Computed values

compound, symmetry, case, theory, remark, result
"heavily titanium-doped GaN (P63mc, 2.78% of the gallium replaced, 1.2×10²¹ dopant atoms/cm³)", -, "periodic array of neutral dopants, at the undoped r2SCAN lattice, site symmetry m", r²SCAN, "not checked against measurements; another form is close in energy, and other methods may prefer it", mean nearest-neighbor distance of Ti 1.997 Å; shortest nearest-neighbor distance of Ti 1.972 Å; longest nearest-neighbor distance of Ti 2.029 Å; displacement of Ti from the lattice site 0.06 Å; magnetic moment per dopant 0.90 μB; mean nearest-neighbor distance of the replaced atom in the undoped host 1.948 Å
MoP, "P-6m2, no. 187", "In diffusion by exchange with a vacancy, on Mo's site, paired with a vacancy of Mo", RPBE on r2SCAN geometries, the same calculation in r2SCAN missed its lab check; a structure wasn't relaxed in its final electronic state; a saddle isn't fully relaxed, activation energy of diffusion at a fixed vacancy concentration 3.39 eV
glassy Zn2SiO4, -, "reaction Si-O + NH3 → Si-NH2 + H-O of one molecule with one Si-O bond, at one 1.64 Å bond picked as typical, with the attacked Si bonded to 4 O, and the leaving O to 1 Si and 2 Zn at angles of 121° and 125° to the bond", transition-state theory on r2SCAN+rVV10, "not checked against measurements; a learned potential made the glass; other bonds change too; the search is unsure in glasses with a metal; the highest of 2 saddles; includes the molecule's move from another atom, where it may react more easily; rough, as the saddle's unstable mode wasn't resolved; a higher saddle may lie on the way; no tunnelling or back reaction", "log10 of the rate constant in s⁻¹ (once the molecule is beside the bond, 400 °C) 3.6; log10 of the rate constant in s⁻¹ (once the molecule is beside the bond, 900 °C) 7.7"
zincblende CdTe, -, "P–P defect pair (P_Te–P_Te), charge +1, C2v symmetry, local vibrational mode: the highest of 5, shared by the defect's P and P", PBEsol at r2SCAN's lattice, -, "harmonic wavenumber (64-site cell, one k-point) 453 cm-1"
bare bixbyite Y2O3(111), -, "etch step *Y + *OH + HBr(g) → *Y-Br + H2O(g) (HBr turning OH into H2O; once the site has reacted with 1 HBr), 1.94 nm² cell", RPBE//r2SCAN+rVV10, not checked against measurements, "adsorption energy before reaction (negative if bound) -0.01 eV; reaction energy (from the separated reactants to the separated products) -0.20 eV; reaction energy (from the separated reactants to the adsorbed products, before desorption) -0.36 eV; desorption energy of the gaseous product 0.15 eV"
wurtzite GaN, -, "Cd–Li defect pair (Cd_Ga–Li_i), charge +1, spin 1/2, about Cs symmetry, nucleus: Cd with 4 N at 2.10 to 2.21 Å and 1 Li at 2.40 Å, part of the defect, 2.19 Å from the atom with the most spin", r2SCAN on HSE06 geometries, the isotropic part lacks core polarization, isotropic ¹¹¹Cd hyperfine coupling a 223 MHz; axial ¹¹¹Cd hyperfine coupling b (A∥ = a + 2b) -29.5 MHz
clean (110) surface of In0.5Ga0.5As, -, "Cl atom (bonded to Ga of the surface) of reacted SiCl4 (split into Cl3Si (on As) and Cl (on Ga)), coverage 0.69 per nm²", HSE06 ΔSCF on r2SCAN+rVV10 geometries, not checked against measurements; the alloy is an ordered stand-in; other products may be lower, core-level Cl 2p3/2 binding-energy shift (relative to Cl bonded to Si in gaseous SiCl4) -3.99 eV
SnCu3, "Pmmn, no. 59", "D0a structure, axes b < c < a, in tension along [001], other stresses relaxed", r²SCAN, -, volume change (at 15% tensile strain) 5.4 %; volume change (at 16.2% tensile strain) 5.9 %; volume change (at 17.5% tensile strain) 6.3 %
atomic I adsorbed on Si-terminated C54-TiSi2(111) precovered with 1.7 C6H6 per nm², -, 1.82 nm² cell, rev-vdW-DF2, this method missed its lab check on clean surfaces; the clean surface's cell may differ in width, change in adsorption energy from the clean surface (positive if weaker) -0.13 eV
Hf0.5Zr0.5O2 (polar orthorhombic Pca2₁) doped with Ba on 3.12% of the cation sublattice and charge-balanced by vacancies on 1.56% of O sites, -, "clamped to the polar phase's (001) plane at -2% biaxial strain, in its own lowest orientation, one quasi-random Zr16Hf15BaO63 cell", r2SCAN+rVV10, -, effective coordination number of Ba 6.8; mean bond length of Ba 2.598 Å; effective coordination number of Hf 6.6; mean bond length of Hf 2.128 Å; effective coordination number of Zr 6.6; mean bond length of Zr 2.142 Å
Al, "Fm-3m, no. 225", "randomly distributed Br_Al substitutional defects, 5.8 per 100 lattice sites", r2SCAN on PBEsol geometries, "the lattice partly rebuilt itself on relaxing; a cell changed shape, which a film might not allow", rough share of the projected density of states at the Fermi level (on Al) 91 %; rough share of the projected density of states at the Fermi level (on Br) 9 %
amorphous HfO2 on amorphous In2O3, -, "O vacancy with added S (charge +2; 2.6 Å into the amorphous HfO2 from the interface; nearest its centre are S at 0.0 Å, O at 1.6 Å and In at 2.7 Å) in a stack", PBEsol on HSE06 geometries, atoms' shifts narrowly missed their lab check; one small model of the interface; includes a wider rearrangement of the stack, "initial-state O 1s binding-energy shift caused by the defect (one atom 2.9 Å from the defect's centre, the higher in value of 2 sorts there) 0.25 eV; initial-state O 1s binding-energy shift caused by the defect (one atom 3.1 Å from the defect's centre, the 3rd highest in value of 3 sorts there) -0.20 eV; initial-state O 1s binding-energy shift caused by the defect (one atom 3.1 Å from the defect's centre, the 2nd highest in value of 3 sorts there) 0.19 eV; initial-state O 1s binding-energy shift caused by the defect (one atom 3.1 Å from the defect's centre, the highest in value of 3 sorts there) 0.35 eV; initial-state O 1s binding-energy shift caused by the defect (one atom 3.2 Å from the defect's centre, the lower in value of 2 sorts there) 0.26 eV; initial-state O 1s binding-energy shift caused by the defect (one atom 3.2 Å from the defect's centre, the higher in value of 2 sorts there) 0.35 eV"